DFT results

| crystal | symmetry | case | theory | result |
|---|---|---|---|---|
| Sc3ZrIr2Rh2 intermetallic | P4mm | - | r2SCAN | cell volume per atom 17.0 Å^3/atom |
| Co4Ga3Sn | R-3m | - | PBEsol | compression modulus 180 GPa |
| ordered Zn0.2Hg0.8Se0.4Te0.6 | Cm | - | PBEsol | calculated E_g 0.00 eV |
| GeSe3 | P2_1/m | -1.6% biaxial strain in the (001) plane | r²SCAN+rVV10 | density of states N(E) averaged over approximately E_F ± 0.2 eV 0.086 states/eV per atom |
| Ni3Co4Ga intermetallic | P4/mmm | - | r2SCAN | cell volume per atom 11.1 Å^3/atom |
| ZrGa intermetallic | Cmcm | - | HISS | density of states N(E) averaged over approximately E_F ± 0.2 eV 0.412 states/eV per atom; average band velocity magnitude at E_F 5.831 10⁵ m/s |
| RuCo3Ni3 | R3m | +1.5% biaxial strain in the (0001) plane | r2SCAN | spin polarization near the Fermi level -56.33 %; largest local magnetic moment (spin contribution) 2.024 Bohr magnetons; strain energy E_s 6.644 meV per atom; mean biaxial stress (tension positive) 6.193 GPa |
| LiCaBN2 | I-4m2 | - | LDA | compression modulus 70 GPa |